Calculated properties

Task: estimate the RPBE on r2SCAN geometries result for one impact of a neutral 50 eV Ar atom on amorphous SiO2 with 1.4 free OH per nm² (incident at 75° from the normal, on a line that passes 1.09 Å from O 0.7 Å below the top and 0.87 Å from Si 1.7 Å below the top, slab at 0 K, at the moment of the greatest force on the projectile) (remark: not checked against measurements; one trajectory, not a mean; a learned potential made the glass).
Answer: potential energy (relative to the slab at rest and the projectile far away) 19.88 eV